Simulation summary

a bilayer of GaSe-type GaInS2 (S-In-Ga-S from the bottom) on PtSe2 in AbC CaaC stacking, sites lettered from the bottom, anions in capitals, strained to a common lattice
functional: HSE06-D3(BJ) on r²SCAN+rVV10 geometries
remark: not checked against measurements; sensitive to the layer spacing, which this method didn't relax
energy relative to AbC AbbA stacking: 130.96 meV per unit cell